Calculated properties

formula, space group, functional, remark, net spin moment [Bohr magnetons per atom]
Co5Ga, "C2/m, No. 12", r2SCAN, -, 1.42
BaPb2(SO4)3, "P1, No. 1", r2SCAN, -, 0.00
PrAuGe, "P63mc, No. 186", r2SCAN, 4f moments left out, 0.00
Mg8Hg3RuS12, "P1, No. 1", HSEsol, -, 0.00